{"formula": "CH3NC(CH3)O(ads) → CH3C(O)NCH2(ads) + H(ads) on the Rh(111) surface", "xc": "rev-vdW-DF2", "remark": "not checked against measurements", "ΔE_r (each adsorbed species calculated separately) [eV]": -0.18}
{"formula": "hexagonal CdSe", "case": "Cu dopant on a Cd site", "xc": "r2SCAN+rVV10 with HSE06 band edges + a polaron self-interaction correction", "remark": "spin-orbit coupling matters here, and is left out; less sure for a partly filled d or f shell; this method missed its lab check", "acceptor ionization energy (-1/0) [eV]": 1.04, "E_c − ε(-1/0) [eV]": 0.55, "observed": "CdSe (P63mc): defect level above the valence band = 0.64 eV (for Cu, acceptor, Cd site), defect level above the valence band = 0.6 eV (for Cu, acceptor)"}
{"formula": "bare Ir(111)", "case": "surface Ir atom (bonded to 9 Ir, and to C of the adsorbate; 0.2 Å above the adsorbate-free surface's top heavy atom; one of 2 alike) beside reacted Cr(CO)6 (split into C4CrO4 (on Ir) and 2 × CO (on Ir)), coverage 0.98 per nm²", "xc": "r2SCAN ΔSCF on r2SCAN+rVV10 geometries", "remark": "its lab check passed, but had no case like this; other products may be lower", "Ir 4f7/2 BE (vs. E_F, one-point calibration to experiment) [eV]": 61.10, "Ir 4f7/2 binding energy shift relative to the substrate peak [eV]": 0.29, "initial-state component of the Ir 4f7/2 binding energy shift with respect to the substrate line [eV]": -0.05, "final-state component of the Ir 4f7/2 CLS (referenced to the substrate line) [eV]": 0.34}
{"formula": "gaseous Co(PF3)2", "case": "name: bis(trifluorophosphine)cobalt", "xc": "ωB97M-V without VV10//ωB97X-D3(BJ)", "net dipole moment [D]": 1.41}
{"formula": "Si(100)(2×1) with two H atoms per dimer (one on each Si)", "case": "etch step (*Si)2(*SiH)SiF + HF(g) → (*Si)2SiF2 + *SiH2 (HF breaking the Si-Si dimer bond; doped with P; P in place of a subsurface Si, two bonds from the site), cell area 1.18 nm²", "xc": "r2SCAN+rVV10", "remark": "a state is metallic, and so sensitive to the k-mesh; for very heavy doping, and the dopant's effect is uncertain by about 0.1 eV", "μ_⊥(products adsorbed) − μ_⊥(initial surface) per cell, positive toward the vacuum [e Å]": 0.00}
{"formula": "surface-bound Br atom on Si-terminated Mo3Si(110)", "xc": "optB88-vdW//rev-vdW-DF2", "remark": "the same calculation in rev-vdW-DF2 missed its lab check", "adsorption energy E_ads (negative = bound) [eV]": -2.93, "energy of formation from HBr(g) and H2(g) [eV]": -1.30}
{"formula": "the gas-phase dissociation RhI(CO)3 → RhI(CO)2 + CO", "xc": "CCSD(T)//ωB97X-D3(BJ)", "remark": "not checked against measurements", "dissociation energy at 0 K [eV]": 1.42}
{"formula": "conversion of adsorbed CH3OH and adsorbed oxygen into adsorbed CH3O and adsorbed OH on Ru(10-15)", "xc": "rev-vdW-DF2", "remark": "this method missed its lab check; the barrier may be too low, as DFT didn't follow the whole path", "activation energy E_a (reference: reactants adsorbed separately) [eV]": 0.45}
{"formula": "amorphous Si3N4 with 4.3 NH2 and 4.3 NH per nm²", "case": "reaction [C2F3O2]* + HfCp(NMe2)3 → NMe2* + [C2F3O2]Hf(C5H5)(NMe2)2 (HfCp(NMe2)3 = (cyclopentadienyl)tris(dimethylamido)hafnium) at a full inhibitor layer of CF3COOH (bound by CF3COOH + NH2* → C2O2F3* + NH3; 3.4 per nm²), less one molecule per cell,, 1.16 nm² cell", "xc": "ωB97M-V//r2SCAN+rVV10", "remark": "not checked against measurements; its edge-sharing tetrahedra may be unusually reactive; one patch of a glass that a learned potential made; the slab has a lower form", "ΔE_rxn (separated reactants → adsorbed products) [eV]": -1.57, "ΔE_rxn (separated reactants → separated products) [eV]": -0.69}
{"formula": "polar Ab Bc configuration of parallel bilayer BN", "case": "P_⊥ = 8 GPa, sites bottom → top, anions uppercase", "xc": "rev-vdW-DF2 with spin-orbit coupling", "remark": "not checked against measurements", "valence band edge E_v(K) relative to the vacuum above the top surface [eV]": -5.794, "projected weight of the highest-energy valence band state on layer 1 from the bottom [%]": 100, "projected weight of the highest-energy valence band state on layer 2 from the bottom [%]": 0.00, "conduction band minimum at M relative to the top vacuum level [eV]": -1.496, "projected weight of the lowest-energy conduction band state on layer 1 from the bottom [%]": 28, "projected weight of the lowest-energy conduction band state on layer 2 from the bottom [%]": 72}
{"formula": "initially pristine α-Al2O3(0001) with HBr adsorbed at 0.7 nm⁻²", "case": "reaction HBr(g) → HBr(surface, split or whole), 1.37 nm² supercell", "xc": "RPBE//r2SCAN+rVV10", "remark": "not checked against measurements", "average reaction energy from zero to this coverage [eV]": -1.79}
{"formula": "the reaction Pt(CH2CHCH2)(CH2CHCH)* → Pt(CH2CHCH2)* + CH2CHCH* on Si-terminated PtSi(011) (axes b < a < c)", "xc": "harmonic transition-state theory on RPBE//rev-vdW-DF2", "remark": "the barrier may be far too high, as the path may not begin at the reactant's lowest pose; DFT didn't follow the whole path", "log10 k_f(200 °C) in s⁻¹": 5.0, "log10 k_f(300 °C) in s⁻¹": 6.4, "log10 k_f(400 °C) in s⁻¹": 7.4, "lg(k_rev/s⁻¹) at 300 °C, site-normalised, unit coverages": 2.1}